Calculated properties

## HfNiGe2 [Pmn21], (100) surface, 3.9 Å film
r²SCAN results
avg. NN distance r_NN: 2.400 Å
slab thickness between the outermost nuclei: 2.753 Å
closest atom–atom distance: 2.335 Å

## Ba3Mg2(101) slab [#123], film thickness 4.2 Å
r²SCAN results
avg. NN distance r_NN: 3.547 Å
slab thickness between the outermost nuclei: 3.429 Å
closest atom–atom distance: 3.095 Å

## InAl4As3Sb2 [C2], (100) surface, 9.4 Å film
HSE06 results
avg. NN distance r_NN: 2.542 Å
slab thickness between the outermost nuclei: 8.383 Å
closest atom–atom distance: 2.442 Å

## Ti3CN2 [Cmcm], (001) surface, 8.5 Å film
r²SCAN results
avg. NN distance r_NN: 2.050 Å
slab thickness between the outermost nuclei: 6.536 Å
closest atom–atom distance: 1.960 Å

## La5NS4(010) slab [#166], film thickness 7.9 Å
r²SCAN results
avg. NN distance r_NN: 2.709 Å
slab thickness between the outermost nuclei: 6.335 Å
closest atom–atom distance: 2.317 Å

## B2 ScZn(110) slab [#221], film thickness 11.7 Å
r²SCAN results
avg. NN distance r_NN: 2.852 Å
slab thickness between the outermost nuclei: 9.414 Å
closest atom–atom distance: 2.833 Å

## η-UO3(100) slab, film thickness 7.8 Å
HSE06 results
avg. NN distance r_NN: 1.876 Å
slab thickness between the outermost nuclei: 7.728 Å
closest atom–atom distance: 1.745 Å

## Sr2NF [Fd-3m], (001) surface, 13.2 Å film
HSE06 results
avg. NN distance r_NN: 2.558 Å
slab thickness between the outermost nuclei: 10.73 Å
closest atom–atom distance: 2.468 Å

## Co2ZrGe2(100) slab [#139], film thickness 3.8 Å
r²SCAN results
avg. NN distance r_NN: 2.307 Å
slab thickness between the outermost nuclei: 2.926 Å
closest atom–atom distance: 2.270 Å

## CdZn3Se3Te(11-20) slab [#156], film thickness 4.1 Å
HSE06 results
avg. NN distance r_NN: 2.439 Å
slab thickness between the outermost nuclei: 3.172 Å
closest atom–atom distance: 2.382 Å

## YRuCo2Ga4(10-10) slab [#166], film thickness 4.7 Å
PBEsol results
avg. NN distance r_NN: 2.466 Å
slab thickness between the outermost nuclei: 4.321 Å
closest atom–atom distance: 2.365 Å

## LaScP2(11-20) slab [#166], film thickness 11.9 Å
PBEsol results
avg. NN distance r_NN: 2.670 Å
slab thickness between the outermost nuclei: 10.03 Å
closest atom–atom distance: 2.527 Å

## Al2V2O7 [C2/c], (001) surface, 4.8 Å film
r²SCAN results
avg. NN distance r_NN: 1.758 Å
slab thickness between the outermost nuclei: 3.938 Å
closest atom–atom distance: 1.730 Å

## Pt5Al [C2/m], (110) surface, 10.9 Å film
r²SCAN results
avg. NN distance r_NN: 2.615 Å
slab thickness between the outermost nuclei: 9.720 Å
closest atom–atom distance: 2.511 Å

## TaPd2Zn, (110) surface slab, thickness ~8 Å, Co replacing the outermost Pd atoms
PBEsol results
avg. NN distance r_NN: 2.550 Å
thickness excluding van der Waals radii: 5.957 Å
d_NN between a substituted site and the rest of the film: 2.437 Å

## Ti2Ni, (101) film, about 14 Å thick ({310} on the underlying cubic axes), with Sc for the outermost Ti
PBEsol results
avg. NN distance r_NN: 2.553 Å
thickness excluding van der Waals radii: 13.45 Å
d_NN between a substituted site and the rest of the film: 2.602 Å

## Sr2MgBi2 [Cmc21], (110) surface, 14.1 Å film
HSE06 results
avg. NN distance r_NN: 3.058 Å
slab thickness between the outermost nuclei: 13.44 Å
closest atom–atom distance: 2.836 Å

## Rh3Co7(110) slab [#38], film thickness 3.9 Å
PBEsol results
avg. NN distance r_NN: 2.361 Å
slab thickness between the outermost nuclei: 3.453 Å
closest atom–atom distance: 2.266 Å

## CuAsO2 [P-1], sheet, 3 layers
rVV10 results
avg. NN distance r_NN: 1.845 Å
thickness excluding van der Waals radii: 9.216 Å
mean interlayer distance: 3.824 Å

## La2ZnSi(010) slab [#11], film thickness 10.3 Å
r²SCAN results
avg. NN distance r_NN: 2.819 Å
slab thickness between the outermost nuclei: 8.380 Å
closest atom–atom distance: 2.495 Å

## KPtO6I(11-20) slab [#149], film thickness 7.8 Å
HSE06 results
avg. NN distance r_NN: 1.932 Å
slab thickness between the outermost nuclei: 7.747 Å
closest atom–atom distance: 1.753 Å

## Fe7Co2(0001) slab [#164], film thickness 21.8 Å
r²SCAN results
avg. NN distance r_NN: 2.415 Å
slab thickness between the outermost nuclei: 21.17 Å
closest atom–atom distance: 2.351 Å

## Pt6Cu5Al [Cmmm], (010) surface, 5.9 Å film
r²SCAN results
avg. NN distance r_NN: 2.564 Å
slab thickness between the outermost nuclei: 4.197 Å
closest atom–atom distance: 2.514 Å

## Pd3Ag(111) slab [#221], film thickness 11.3 Å
r²SCAN results
avg. NN distance r_NN: 2.771 Å
slab thickness between the outermost nuclei: 9.298 Å
closest atom–atom distance: 2.763 Å

## Co2AuCuSn4(10-10) slab [#164], film thickness 3.5 Å
r²SCAN results
avg. NN distance r_NN: 2.602 Å
slab thickness between the outermost nuclei: 2.318 Å
closest atom–atom distance: 2.568 Å

## Sc2RuAl3(10-10) slab [#194], film thickness 9.1 Å
r²SCAN results
avg. NN distance r_NN: 2.733 Å
slab thickness between the outermost nuclei: 7.729 Å
closest atom–atom distance: 2.575 Å

## Na2MgSnSe4(100) slab [#82], film thickness 10.3 Å
PBEsol results
avg. NN distance r_NN: 2.627 Å
slab thickness between the outermost nuclei: 9.973 Å
closest atom–atom distance: 2.468 Å

## Ge2SnTe4 [C2/m], (110) surface, 3.9 Å film
r²SCAN results
avg. NN distance r_NN: 2.768 Å
slab thickness between the outermost nuclei: 2.656 Å
closest atom–atom distance: 2.716 Å

## GeSi6C [R3m], (11-20) surface, 5.5 Å film
r²SCAN results
avg. NN distance r_NN: 2.163 Å
slab thickness between the outermost nuclei: 4.514 Å
closest atom–atom distance: 1.564 Å

## SbS2 [C2/m], sheet, 1 layer
HSE06+D3 results
avg. NN distance r_NN: 2.280 Å
thickness excluding van der Waals radii: 2.413 Å
cell parameter a: 3.912 Å
unit-cell edge length b: 13.69 Å

## MnSn4Te5 [I4], (110) surface, 13.8 Å film
r²SCAN results
remark: not the ground state
avg. NN distance r_NN: 2.906 Å
slab thickness between the outermost nuclei: 12.06 Å
closest atom–atom distance: 2.777 Å

## Zr8CN2 [C2/m], (001) surface, 14.6 Å film
r²SCAN results
avg. NN distance r_NN: 2.229 Å
slab thickness between the outermost nuclei: 12.57 Å
closest atom–atom distance: 2.197 Å